amorphous In-Ga-Zn-O (In:Ga:Zn = 3:1:2), nearest metal to an H on metal at interstitial H (charge -1) by LAK ΔSCF on r²SCAN geometries (remark: not checked against measurements; a learned potential made the glass; without the cell's charged background, about 0.2 eV higher per unit of positive charge; some sites aren't minima in HSE06; some sites include a lasting rearrangement of the glass; most sites probably have a lower form) → mean core-level binding-energy shift ΔE_B of Zn 2p (4 sites bonded to 3 O and 1 H, zero at the Zn average of the defect-free film) -0.07 eV, mean core-level binding-energy shift ΔE_B of Zn 2p (6 sites bonded to 4 O and 1 H, zero at the Zn average of the defect-free film) 0.09 eV
amorphous In-Ga-Zn-O (In:Ga:Zn = 2:1:3), Zn atom (neighbours O at 1.87, 1.89 and 1.90 Å; nearest metal Zn at 3.00 Å; 2.59 Å from the defect) at an O vacancy (charge +2; the missing O was bonded to 2 In, 1 Ga and 1 Zn; nearest metals In at 2.4 Å, In at 2.5 Å, Zn at 2.6 Å, Ga at 2.8 Å and Zn at 2.9 Å) by LAK ΔSCF on r²SCAN geometries (remark: not checked against measurements; a learned potential made the glass; without the cell's charged background, about 0.2 eV higher per unit of positive charge) → Zn 2p BE shift vs. mean Zn BE of the defect-free film 1.16 eV
B4 zinc oxide, F(O)–Va(Zn), charge -1, atom: Zn with 3 O at 1.93 to 1.95 Å and 1 F at 2.04 Å, 2.0 Å from the defect by r²SCAN ΔSCF (remark: such values missed their lab check, which had only other elements) → Zn 2p binding energy shift with respect to the pristine bulk 0.17 eV, initial-state contribution to the Zn 2p core-level shift relative to the perfect crystal 0.04 eV, screening contribution to the Zn 2p binding-energy shift with respect to the pristine crystal 0.13 eV
alpha-aluminum oxide, C(Al)–Zn(Al), charge 0, atom: Zn with 6 O at 1.91 to 2.19 Å, part of the defect by r²SCAN ΔSCF (remark: such values missed their lab check, which had only other elements) → Zn 2p XPS chemical shift vs. Zn on the Al site (q = -1) 0.80 eV, initial-state component of the Zn 2p XPS chemical shift, referenced to zinc substituting for aluminum in the -1 charge state 0.81 eV, Zn 2p XPS shift due to final-state effects (referenced to zinc substituting for aluminum in the -1 charge state) -0.01 eV